{"compound": "YGaN2", "space_group": "C2/m", "system": "in the YInN2 lattice", "method": "r2SCAN", "theoretical minimum direct energy gap [eV]": 1.107}
{"compound": "PtNiAg2Al6", "space_group": "Amm2", "method": "AM05", "remark": "doubtful: it includes the strain energy of another functional's geometry", "E_form [eV per atom]": -0.30}
{"compound": "ordered Si0.5Ge0.4Sn0.1", "space_group": "Imm2", "method": "HSE06", "cell parameter a [Å]": 3.981, "unit-cell parameter b [Å]": 3.986, "unit-cell edge length c [Å]": 28.24, "calculated density [g/cm^3]": 4.074, "average nearest-neighbour interatomic distance [Å]": 2.421, "minimum distance from Ge to its nearest neighbors [Å]": 2.415}
{"compound": "Al2W2O7", "space_group": "C2/m", "system": "at a pressure of 5 GPa", "method": "LDA+SOC", "theoretical band gap Eg [eV]": 0.00}
{"compound": "Co7Ag", "space_group": "P-6m2", "system": "+2.4% [11-20] uniaxial strain", "method": "SOGGA", "density of states within about 0.2 eV of the Fermi energy [states/eV per atom]": 0.738, "spin polarization ratio near the Fermi energy [%]": -58.52, "largest local magnetic moment (spin contribution) [μB]": 1.669}
{"compound": "BaSrCu2S2F2", "space_group": "P4mm", "method": "SevenNet-0 (machine-learned potential)", "atomic volume [Å³ per atom]": 18.3}
{"compound": "AgC2N3", "space_group": "Cmcm", "system": "+2% [001] uniaxial strain", "method": "HSE06", "theoretical band gap Eg [eV]": 4.00}
{"compound": "SrPb2Te2Se", "space_group": "Immm", "method": "r2SCAN", "E_form [eV per atom]": -1.07}
{"compound": "UPt2Al3", "space_group": "P6/mmm", "method": "HISS", "remark": "not the ground state", "density of states within about 0.2 eV of the Fermi energy [states/eV per atom]": 0.282, "spin polarization ratio near the Fermi energy [%]": -20.00, "largest local magnetic moment (spin contribution) [μB]": 2.566}
{"compound": "C12H10N2Te2", "space_group": "P1", "method": "rVV10", "remark": "doubtful", "CBM effective mass [m0]": 2.71}
{"compound": "MgIn2GeN4", "space_group": "Pmm2", "system": "in the MgIn2SnN4 lattice", "method": "LAK", "density of states within about 0.2 eV of the Fermi energy [states/eV per atom]": 0.046}
{"compound": "Si2Se3", "space_group": "P-31m", "method": "HSE06", "theoretical band gap Eg [eV]": 0.00}
{"compound": "LaCoNiAs2", "space_group": "P4/nmm", "method": "MACE-MPA-0 (machine-learned potential)", "atomic volume [Å³ per atom]": 16.9}
{"compound": "ReF6", "space_group": "R-3", "method": "r2SCAN+D3(BJ)", "total magnetic moment per atom [Bohr magnetons per atom]": 0.14}
{"compound": "SrMg2Hg2", "space_group": "I4/mmm", "method": "MS-PBEl", "density of states within about 0.2 eV of the Fermi energy [states/eV per atom]": 0.538}
{"compound": "Pu2Pt2In", "space_group": "P4/mbm", "method": "HSE06", "remark": "not the ground state", "total magnetic moment per atom [Bohr magnetons per atom]": 2.05}
{"compound": "cubic Laves phase LaOs2", "method": "PBEsol+SOC", "density of states within about 0.2 eV of the Fermi energy [states/eV per atom]": 1.130}
{"compound": "CoPtNiSi3", "space_group": "Pmm2", "method": "HSE06", "theoretical band gap Eg [eV]": 0.00}
{"compound": "Zr4RuAu", "space_group": "P4/mmm", "method": "PET-OMat-S (machine-learned potential)", "atomic volume [Å³ per atom]": 20.2}
{"compound": "Co3Mo2Al", "space_group": "P4/mmm", "method": "rSCAN", "remark": "doubtful: it includes the strain energy of another functional's geometry", "E_form [eV per atom]": -0.09}
{"compound": "PbSbAsO6", "space_group": "P312", "system": "in the BaSbAsO6 lattice", "method": "HSE06", "CBM effective mass [m0]": 0.34}
{"compound": "PtNi2Al3", "space_group": "P4/mmm", "system": "in the MnNi2Al3 lattice", "method": "PBEsol", "theoretical band gap Eg [eV]": 0.00}
{"compound": "Mg2HgZnS4", "space_group": "R3m", "system": "R3m ordered phase, 10% dissimilar pairs", "method": "HSE06", "ΔE relative to the R3m ordered structure (20% unlike pairs) [meV/atom]": -0.046}
{"compound": "LuPd3Au", "space_group": "P-1", "method": "vdW-DF-cx", "density of states within about 0.4 eV of the Fermi energy [states/eV per atom]": 0.530}